crystal  system  theory  remark  energy gain on adsorption of an isolated atom, E(slab) + E(free atom) − E(adatom/slab) [eV]
isolated Nb adatom on Mo(110) with a 0.5 ML (2×1) overlayer of O occupying threefold hollow sites  not restricted to non-reactive adsorption  RPBE  the same calculation in r2SCAN+rVV10 missed its lab check; it reacts with the surface, and a lower structure may well be missing  5.25
single Ru adatom on bare rutile TiO2(110)  no chemical reaction with the support  GGA-PBEsol  the same calculation in r2SCAN+rVV10 missed its lab check; the intact adatom is only metastable; depends on the slab's thickness  3.53
a single Re adatom on bare cubic TaN(100), distorted  unreacted with the surface  RPBE  the same calculation in r2SCAN+rVV10 missed its lab check; rests on an intact structure that is metastable against reacting with the surface; a soft, vacancy-free slab, unlike the real crystal  3.51
adsorbed Pd monomer on ML 1T-PtSe2  no chemical reaction with the support  rev-vdW-DF2  the same calculation in r2SCAN+rVV10 missed its lab check  2.46